With r2SCAN+rVV10, we obtain for wurtzite GaN alloyed with B at 8.33% of the cation sites ((0001) film at -2% biaxial strain, one quasi-random Ga44B4N48 cell, uniform polarization reversal through the layered hexagonal structure) (remark: this method missed its lab check; real films switch at far lower fields) a forward intrinsic coercive field (maximum-slope estimate from the switching path) of 47.9 MV/cm and an ideal coercive field from the steepest point of the switching energy profile, backward of 48.3 MV/cm.
Calculations on orthorhombic Pca2_1 Hf0.5Zr0.5O2 doped with Sn on 6.25% of the cation sites, with uncompensated vacancies on 3.12% of the O sites (stress-free, one quasi-random Hf15Zr15Sn2O62 cell, uniform polarization reversal with the polar and spacer layers swapping roles) with PBEsol (remark: the same calculation in r2SCAN+rVV10 missed its lab check; real films switch at far lower fields) yield a forward intrinsic coercive field (maximum-slope estimate from the switching path) of 11.3 MV/cm and an ideal coercive field from the steepest point of the switching energy profile, backward of 5.4 MV/cm.